Calculated properties

Q: What does r2SCAN+rVV10 with HSE06 band edges give for a tetragonal BaTiO₃(110)/cubic Rb₂Se(110) stack?
A: The barrier height for holes going from BaTiO₃ to Rb₂Se is -1.75 eV and the barrier height for electrons going from Rb₂Se to BaTiO₃ is -1.09 eV.